Calculated properties

Within r2SCAN+rVV10, Hf0.5Zr0.5O2:Ti (6.25 cat%) in the monoclinic P21/c phase (-1% biaxial strain relative to the polar phase's (111) plane, lowest-energy orientation for this phase, one Hf15Zr15Ti2O64 SQS cell) (remark: the monoclinic phase is strongly distorted) is found to have a volume per cation site of 34.60 Å^3 and an average in-plane normal stress, (σ_1 + σ_2)/2, tension positive of -0.3 GPa.
the transition state for gas-phase oxidative addition of H2 to RhH(CO)3 to give RhH3(CO)3 (elementary reaction 1 of 2 in the spin-singlet route) was studied in ωB97X-D3(BJ), where its d(H–H) of the breaking bond equals 0.77 Å, its H–H Mayer bond order (breaking bond) equals 0.92, its Rh···H separation for the shorter bond made in the reaction equals 2.36 Å, its Mayer bond order (MBO) of the shorter Rh–H bond made in the reaction equals 0.08, its rhodium–hydrogen distance of the longer bond formed during the reaction equals 2.86 Å and its rhodium–hydrogen Mayer bond order for the longer bond formed during the reaction equals 0.07.